DFT results

When the (100) surface of SrRuSb2 (P4/nmm) (4.4 Å film) is calculated with HSE06 (remark: doubtful: this k-mesh is coarse for a metal), the electron affinity χ is 3.76 eV. We ran r2SCAN+SOC on Sr2Pd2Ga (C2/c) (remark: doubtful: it includes the strain energy of another functional's geometry) and found that its E_form is -0.71 eV per atom. When Zr3Cu5 (P4/mmm) is calculated with PBEsol, the V/N is 15.4 A^3/atom. We ran PET-OMat-S (machine-learned potential) on the (001) surface of FeTeO3F (P21/c) (12.3 Å film) (remark: not the ground state) and found that its γ_surf is 1.19 J/m2. We ran PET-OMat-S (machine-learned potential) on Y2Ge5 (Pmmn) and found that its E_form is -0.53 eV per atom. We ran HSE06 on Cs2Rb2OAt2 (I4/mmm) and found that its E_form is -1.45 eV per atom. We ran r2SCAN+rVV10 on the (110) surface plane of MgScIrNi (F-43m) (d_slab = 6.6 Å) and found that its density of states within about 0.2 eV of the Fermi energy is 0.485 states/eV per atom. When a Te-on-S substitution (site 1 of 3) in BeLa3AlS7 (P6_3) (1/28 substitution) is calculated with HSE06, the theoretical widest gap in the density of states around EF is 2.729 eV and the theoretical energy gap between occupied and unoccupied states is 2.729 eV. We ran HSE06 on a neutral vacancy on the Al sublattice in ordered In1.5Al0.5NP (Amm2) (supercell size: 32 atoms) and found that its theoretical energy gap between occupied and unoccupied states is 0.000 eV. When the (100) surface plane of AuInTe2 (P2_1) (d_slab = 20.5 Å) is calculated with optB88-vdW, the electron affinity χ is 4.84 eV. When CaCu3AuAl8 (C2/m) is calculated with PBEsol, the E_form is -0.30 eV per atom. When a Se-on-O substitution (site 3 of 3) in Ba2LaRuO6 (P-1) (1/24 substitution) is calculated with PBEsol (remark: not the ground state; doubtful), the largest local spin magnetic moment μ_spin is 1.615 μB. When a neutral vacancy on the Ta sublattice (site 2 of 3) in TiTa3Mo4 (P4/mmm) (supercell size: 32 atoms) is calculated with optB88-vdW, the density of states within about 0.4 eV of the Fermi energy is 0.968 states/eV per atom. We ran HISS+SOC on a slab cut parallel to the (100) plane of TlHBr2 (roughly 7 angstroms thick, using the ordered phase's crystallographic axes, outermost bromine atoms replaced by chlorine) and found that its theoretical bandgap energy is 3.69 eV. When the (10-10) surface plane of NbCu2 (P6_3/mmc) (d_slab = 12.5 Å) is calculated with PET-MAD-S 1.6 (machine-learned potential), the γ_surf is 2.23 J/m2. We ran MACE-MPA-0 (machine-learned potential) on the (10-10) surface plane of NiAl5 (P-3m1) (d_slab = 9.8 Å) and found that its γ_surf is 1.01 J/m2. We ran r²SCAN on a neutral Ga vacancy (site 2 of 5) in InGa5AlAs7 (R3m) (42-atom cell) and found that its mean outward displacement of first-shell atoms from the defect site is -0.145 Å and its maximum displacement of a host atom from its unrelaxed position is 0.201 Å. We ran PBEsol on the (11-20) surface of IrRhCoNi (R3m) (6.6 Å film) and found that its γ_surf is 2.84 J/m2. When YPt4Ga2Al (R-3m) is calculated with r²SCAN, the a-axis lattice constant is 4.266 Å and the lattice parameter c is 25.70 Å. We ran HISS on the (11-20) surface plane of SrHOI (P6_3mc) (d_slab = 8.4 Å) and found that its VBM depth below vacuum is 6.80 eV. We ran PBEsol on NbMoCr2C2 (P4mm) and found that its density of states within about 0.2 eV of the Fermi energy is 0.687 states/eV per atom, its polycrystalline shear modulus in the Voigt-Reuss-Hill approximation is 160.8 GPa, its Hill-averaged Young's modulus is 407.0 GPa, its C11 is 472.5 GPa, its C12 is 223.0 GPa and its C13 is 173.7 GPa. We ran LDA on the (100) surface of BeZnSn2As4 (I-42m) (8.7 Å film) (remark: doubtful: it includes the strain energy of another functional's geometry) and found that its γ_surf is 1.07 J/m2. We ran HSE06 on the (111) surface plane of Rb2PoBr6 (Fm-3m) (d_slab = 6.2 Å) and found that its theoretical bandgap energy is 3.57 eV. We ran PBEsol on Na2Be5Zn3P6 (Cm) and found that its average distance from Be to its 3 nearest neighbors is 2.269 Å and its average distance from Zn to its 3 nearest neighbors is 2.290 Å. We ran r²SCAN on Ta substituting for Te in alpha-TeO2 (P41212) (1 in 8) and found that its lattice parameter c is 7.123 Å and its avg. dopant–NN distance (4 neighbors) is 1.985 Å. We ran PBEsol on a neutral Au-on-S antisite defect in RbAuZnS2 (Cmme) (30-atom supercell, referenced to the pure elements) and found that its formation enthalpy is 3.10 eV. We ran PBEsol on the neutral C interstitial in Hf2Pd3Ag (P4mm) (24-atom supercell, referenced to the pure elements) and found that its formation enthalpy is 1.10 eV. When Pd2Au5Ag2 (C2/m) is calculated with r²SCAN, the E_form is -0.11 eV per atom. We ran r²SCAN on the (110) surface plane of MgHfZrPd (P4mm) (d_slab = 11.5 Å) and found that its density of states within about 0.2 eV of the Fermi energy is 0.753 states/eV per atom. We ran HSE06 on the (101) surface plane of Nb5WMn4 (P4/mmm) (d_slab = 12.0 Å) and found that its workfunction is 4.08 eV. We ran LDA on LaCdIn2Al4 (P4/mmm) and found that its theoretical bandgap energy is 0.00 eV. We ran PBEsol on the (100) surface plane of BaCuBSe3 (C2/m) (d_slab = 5.1 Å) and found that its γ_surf is 0.35 J/m2.